Simulation summary

Crystal; Case; Functional; Remark; Result
gas-phase reaction Al(C2H5)2Br → Al(C2H5) + CH3CH2Br; -; PBE0-D3(BJ); not checked against measurements; "molar enthalpy of reaction at 298 K 319.7 kJ/mol; entropy change on reaction at a temperature of 298 K and a pressure of 1 bar 162 J/(mol K)"
the gas-phase reaction ZnF2 → ZnF + F; -; CCSD(T)//PBE0-D3(BJ); -; molar enthalpy of reaction at 298 K 506.2 kJ/mol
gas-phase reaction tmeda → 2 CH3N(CH2)CH3; tmeda: tetramethylethylenediamine; rev-vdW-DF2//PBE0-D3(BJ); not checked against measurements; molar enthalpy of reaction at 298 K 271.1 kJ/mol
gas-phase reaction Mn(MeCp)(CO)3 + H2O → Mn(OH)(CO)3 + MeCpH; -; ωB97M-V//PBE0-D3(BJ); not checked against measurements; "reaction enthalpy change, ΔH_rxn (298 K) 202.6 kJ/mol; ΔrG (298 K, 1 bar) 184 kJ/mol; ΔrG (500 K, 1 bar) 172 kJ/mol; ΔrG (700 K, 1 bar) 161 kJ/mol"
ligand redistribution Al(C₂H₅)₃(g) + BH₃(g) → AlH(C₂H₅)₂(g) + BH₂CH₂CH₃(g); -; PBE0-D3(BJ)//ωB97X-D3(BJ); not checked against measurements; enthalpy change from reactants to products at 298 K -23.8 kJ/mol
gas-phase reaction V(NtBu)(OiPr)3 → V(NtBu)H(OiPr)2 + Me2CO; -; PBE0-D3(BJ); not checked against measurements; "reaction enthalpy change, ΔH_rxn (298 K) 175.5 kJ/mol; reaction entropy at a temperature of 298 K and a pressure of 1 bar 203 J/(mol K)"
gas-phase reaction InH3 + NH3 → InH2(NH2) + H2; -; r2SCAN-D4//PBE0-D3(BJ); not checked against measurements; reaction enthalpy change, ΔH_rxn (298 K) -13.6 kJ/mol
gas-phase reaction Al(CH3CH(CH2)CH3)2F → Al(CH3CH(CH2)CH3)(CH3)F + CH3CHCH2; -; ωB97M-V//PBE0-D3(BJ); not checked against measurements; molar enthalpy of reaction at 298 K 77.7 kJ/mol
the gas-phase reaction Co(MeCp)(cod) + H2 → CoH(cod) + MeCpH; cod: 1,5-cyclooctadiene; CCSD(T)//PBE0-D3(BJ); "not checked against measurements; a ground state's spin is unsure"; reaction enthalpy change, ΔH_rxn (298 K) 287.8 kJ/mol
gas-phase reaction Mo((CH3)3CN)2Cl2 → Mo(CH3C(CH3)N)((CH3)3CN)Cl2 + CH3; -; PBE0-D3(BJ); not checked against measurements; "molar enthalpy of reaction at 298 K 248.1 kJ/mol; entropy change on reaction at a temperature of 298 K and a pressure of 1 bar 198 J/(mol K)"
insertion reaction RhCl(CO)₂ + SiH₂ → Rh(SiH₂Cl)(CO)₂ in the gas phase; -; CCSD(T)//ωB97X-D3(BJ); "the same calculation in ωB97M-V missed its lab check on transition metals' reaction enthalpies; the bond is only partly broken in the product"; enthalpy change from reactants to products at 298 K -302.4 kJ/mol
the gas-phase protolysis WOCl4 + (CH3)3CNH2 → WO((CH3)3CNH)Cl3 + HCl; -; ωB97M-V//ωB97X-D3(BJ); this method missed its lab check on transition metals' reaction enthalpies; "enthalpy change from reactants to products at 298 K -22.0 kJ/mol; ΔG_rxn (100 °C, 1 bar) -10.6 kJ/mol; ΔG_rxn (200 °C, 1 bar) -7.1 kJ/mol; ΔG_rxn (300 °C, 1 bar) -3.7 kJ/mol; ΔG_rxn (400 °C, 1 bar) -0.3 kJ/mol"
gas-phase reaction AlFI2 → AlFI + I; -; r2SCAN-D4//PBE0-D3(BJ); not checked against measurements; molar enthalpy of reaction at 298 K 318.0 kJ/mol
gas-phase reaction WCl5 + Si(OH)(OSiH3)3 → W(OH)Cl4 + SiCl(OSiH3)3; "second reactant: a molecular model of a lone silanol; surface modeled: silica"; PW6B95-D3(BJ)//ωB97X-D3(BJ); "not checked against measurements; strong spin-orbit coupling is left out"; enthalpy change from reactants to products at 298 K 3.4 kJ/mol
the gas-phase oxidative addition Ir(MeCp) + HI → IrH(MeCp)I; -; PBE0-D3(BJ)//ωB97X-D3(BJ); "the same calculation in ωB97M-V missed its lab check on transition metals' reaction enthalpies; strong spin-orbit coupling is left out"; enthalpy change from reactants to products at 298 K -386.1 kJ/mol
gas-phase reaction cyclo[C(CH2CH3)(SiCl3)CHCHCHCH] → EtCp + SiCl3; -; rev-vdW-DF2//PBE0-D3(BJ); not checked against measurements; molar enthalpy of reaction at 298 K 269.8 kJ/mol
gas-phase reaction NbCl3 → NbCl2 + Cl; -; PBE0-D3(BJ); not checked against measurements; "molar enthalpy of reaction at 298 K 418.0 kJ/mol; entropy change on reaction at a temperature of 298 K and a pressure of 1 bar 117 J/(mol K)"
the gas-phase reaction Ni(CH2CHCH2)2 → Ni + CH2CHCH2CH2CHCH2; -; r2SCAN-D4//PBE0-D3(BJ); "not checked against measurements; a ground state's spin is unsure"; molar enthalpy of reaction at 298 K 356.0 kJ/mol
gas-phase ligand exchange Al(CH3CH(CH3)O)(CH3)2 + AlH3 → AlH(CH3)2 + AlH2(CH3CH(CH3)O); -; r2SCAN-D4//ωB97X-D3(BJ); not checked against measurements; enthalpy change from reactants to products at 298 K 2.6 kJ/mol
gas-phase reaction Si(CH3)3(N(C(CH3)(NCH3))(CH3)) → Si(CH2)(CH3)(N(C(CH3)(NCH3))(CH3)) + CH4; -; ωB97M-V//PBE0-D3(BJ); not checked against measurements; molar enthalpy of reaction at 298 K 171.3 kJ/mol
SiHCl₃ + N₂H₄ → SiCl₃NHNH₂ + H₂ (gas-phase protonolysis); -; PW6B95-D3(BJ)//ωB97X-D3(BJ); -; enthalpy change from reactants to products at 298 K -63.3 kJ/mol
gas-phase reaction In(iPr-amd) + H2O → In(OH) + HiPr-amd; iPr-amd: N,N'-diisopropylacetamidinato; r2SCAN-D4//PBE0-D3(BJ); not checked against measurements; reaction enthalpy change, ΔH_rxn (298 K) 17.4 kJ/mol
the gas-phase reaction Al(N(CH3)2)2Cp → Al(N(CH3)2)(CH3N)Cp + CH3; -; ωB97M(2)//PBE0-D3(BJ); not checked against measurements; molar enthalpy of reaction at 298 K 353.4 kJ/mol
gas-phase reaction CH3CH2OH + Si(OCH3)(OSiH3)3 → CH3OH + Si(OSiH3)3(OCH2CH3); "second reactant: a molecular model of a methoxy group; surface modeled: silica"; PW6B95-D3(BJ)//ωB97X-D3(BJ); not checked against measurements; enthalpy change from reactants to products at 298 K -2.7 kJ/mol